compound & space group & system & functional & remark & result \\
\hline
AlHSeSi & P$\bar{3}$m1 & - & r2SCAN+rVV10 & - & density 2.69 g/cm^3; energy relative to competing phases 64 meV/atom; cohesive energy per atom 3.78 eV/atom \\
COZr$_2$ & R$\bar{3}$m & - & r2SCAN & - & atomic volume 12.7 A^3/atom \\
CSiTc$_2$Th & Cmcm & - & r2SCAN & - & density 9.63 g/cm^3; energy relative to competing phases -28 meV/atom; cohesive energy per atom 6.74 eV/atom; density of states at the Fermi level 0.80 per eV per atom \\
YCd2ZnP3 & P63/mmc & - & PBEsol & - & magnetic moment per atom 0.00 μB per atom \\
GeIn$_2$Te & I$\bar{4}$2d & - & r2SCAN & - & formation energy from the elements -0.25 eV/atom \\
CaPdO2 & C2/m & - & HSE06 & - & calculated smallest valence-to-conduction band separation at the same k-point 3.54 eV \\
ordered Mg$_{0.2}$Zn$_{0.8}$S & I$\bar{4}$ & - & HSE06 & - & calculated smallest valence-to-conduction band separation at the same k-point 3.64 eV \\
AlO$_4$Re & I$\bar{4}$m2 & - & r2SCAN & - & density 6.92 g/cm^3; energy relative to competing phases 190 meV/atom; cohesive energy per atom 5.94 eV/atom; density of states at the Fermi level 0.14 per eV per atom \\
Na3LiBe2F8 & C2/c & - & r2SCAN, harmonic & - & lowest zone-center optical phonon frequency from r2SCAN (imaginary modes shown as negative) 53 cm-1; r2SCAN maximum zone-center phonon frequency without the nonanalytic correction 929 cm-1; softest cell-doubling zone-boundary phonon in r2SCAN (imaginary frequencies given as negative) 34 cm-1; phonon ω$_{min}$ (r2SCAN, negative if imaginary, else 0) 0 cm-1; maximum phonon wavenumber at the r2SCAN level 966 cm-1; mean vibrational frequency from the r²SCAN functional 336 cm-1 \\
Cs$_2$Mg$_3$O$_{16}$W$_4$ & I$\bar{4}$2d & element: Mg & harmonic phonons in HSE06 (as a correction to r2SCAN's) & relaxed again to an a axis 8% longer than its try's & lowest zone-center optical phonon frequency (HSE06, imaginary shown as negative) 15 cm-1; highest Γ-point phonon frequency without LO-TO splitting (HSE06) 1030 cm-1; HSE06 frequency of the lowest cell-doubling zone-boundary mode (imaginary modes shown as negative) 13 cm-1; wavenumber of the largest imaginary mode at the HSE06 level (written as negative, 0 if absent) 0 cm-1; upper limit of the phonon spectrum calculated with HSE06 1032 cm-1; HSE06 mean phonon frequency ⟨ω⟩ 365 cm-1 \\
molybdenum(IV) selenide & P6$_3$/mmc & - & HSE06+D3 & - & magnetic moment per atom 0.00 μB per atom \\
erbium trichloride & Fddd & - & r2SCAN+rVV10 & - & pressure coefficient of the mean refractive index 54.45 10⁻³ per GPa; maximum acousto-optic figure of merit M$_2$ for longitudinal waves 70.33 10⁻¹⁵ s³/kg; largest Brillouin scattering figure of merit n⁷p²/ρv 399 10⁻⁹ m² s/kg \\
HNi$_4$Ti & P4/mmm & - & r2SCAN & - & magnetic moment per atom 0.00 μB per atom \\
As$_{10}$Co$_9$Cs$_5$Cu & P4/n & - & r2SCAN & the magnetic order is undecided & maximum local magnetic moment 0.62 μ_B; saturation magnetization 0.07 T; abs((N_↑ − N_↓)/(N_↑ + N_↓)) at E$_F$ 53 %; energy by which FM order is favored over the best competing order 0.0 meV per magnetic atom \\
C$_3$CsN$_3$Ru & I$\bar{4}$3m & - & r2SCAN & - & clamped-ion permittivity ε$_∞$ computed with the r2SCAN functional 3.92 \\
scandium monotelluride & P4/nmm & - & isotropic Eliashberg theory in PBEsol & - & T$_c$ (isotropic Migdal–Eliashberg) 0.3 K \\